Calculated properties

Formula & Symmetry & Functional & Result \\
\hline
Al3C3Hf4W2 & No. 15 & r²SCAN & Hf 5d PDOS at EF (states/eV/Hf atom) 0.41; W 5d PDOS at EF (states/eV/W atom) 0.56; Al 3p PDOS at EF (states/eV/Al atom) 0.12; C 2p PDOS at EF (states/eV/C atom) 0.070 \\
Ir3Li & No. 44 & r²SCAN & volume-normalized absorption cross section of a small nanosphere in water (400–700 nm) 8.1 μm²/μm³; volume-normalized absorption cross section of a small nanosphere in water (700–1350 nm) 3.1 μm²/μm³ \\
HfRu5Ga4 & P4/mmm & r²SCAN & shortest Ru–Ga bond length 2.62 Å; shortest Hf–Ru bond length 2.73 Å \\
AgAl3Sn2Y3 & No. 189 & r²SCAN & wavelength at the reflectance minimum 580 nm; reflectance at the dip minimum 52 % \\
CoCrGeRu & No. 216 & r²SCAN & E_form -0.1 eV atom⁻¹ \\
CeCm(PO4)2 & No. 119 & r²SCAN+U & electron effective mass in the ab plane 28 m_e; electron mass parallel to the c-axis 25 m_e \\
CmHSe & No. 187 & r²SCAN shifted to the HSE06 gap & static index of refraction (electronic only) 2.78; ion-clamped dielectric constant 7.70; refractive index at 589 nm 2.98; long-wavelength refractive-index anisotropy 0.033; optical birefringence at 589 nm 0.025; direct absorption onset at α = 1 μm⁻¹ 2.90 eV \\
Fr2LiMnO4 & No. 36 & r²SCAN+U & calculated min. direct gap 2.28 eV; calculated band gap including spin-orbit coupling 2.18 eV \\
AuGaSn2 & No. 160 & r²SCAN & imaginary part of the interband dielectric function at 0.5 eV 68; imaginary part of the interband dielectric function at 0.75 eV 66; imaginary part of the interband dielectric function at 1 eV 73; imaginary part of the interband dielectric function at 1.25 eV 46; imaginary part of the interband dielectric function at 1.5 eV 28; imaginary part of the interband dielectric function at 2 eV 19 \\
Ni2Si2Th & No. 139 & r²SCAN & bulk modulus 160 GPa \\
CoNi9Sb2 & No. 123 & r²SCAN & electronic density of states N(EF) with SO coupling 0.94 per eV per atom \\
AcF6In & No. 225 & r²SCAN & EFG Vzz (In) 0.00 ×10²¹ V/m²; EFG Vzz (Ac) 0.00 ×10²¹ V/m²; EFG Vzz (F) 8.11 ×10²¹ V/m²; electric field gradient asymmetry η at the fluorine nucleus 0.00 \\